First-principles data

Crystal, Symmetry, Case, Theory, Result
WCu₂S₂Se₂, -, two-dimensional structure, PW91, effective mass of electrons 1.13 m₀
Ag₅SbS₄, No. 36, "biaxial ε∥ = +2%, (010) plane", PBEsol, strain energy per atom 2.599 meV/atom; average in-plane stress (tensile positive) 1.098 GPa